Q: What does HSE give for a defect pair of an interstitial hydrogen atom and substitutional zirconium on the aluminum site in α-Al2O3 (charge -2, spin 1, about C3 symmetry, nucleus: O with 3 Al at 1.79 to 1.88 Å and 1 Zr at 2.15 Å, 2.15 Å from the atom with the most spin, mean of 3 alike)?
A: The principal ¹⁷O hyperfine value (smallest in size) is 0.78 MHz, the principal ¹⁷O hyperfine value (middle in size) is -2.70 MHz, the principal ¹⁷O hyperfine value (largest in size) is 6.29 MHz and the core-polarization part of the isotropic ¹⁷O hyperfine coupling is 2.29 MHz.